[Ce(C₁₀H₁₂N₂O₈)(OH)]²⁻ dissolved in water, roughly pentagonal bipyramidal, doublet, ligand bound by 2 amine N and 4 carboxyl O; ligand, in any protonation state: ethylenediaminetetraacetate by B3LYP-D4/C-PCM with no outer waters -> length of the shortest bond between Ce and a carboxyl O of the ligand 2.470 Å, length of the longest cerium–carboxyl oxygen bond 2.497 Å, minimum bond length between Ce and the ligand's amino N 2.760 Å, longest Ce–N_amine bond length 2.777 Å, Ce–O distance to the hydroxido ligand 2.283 Å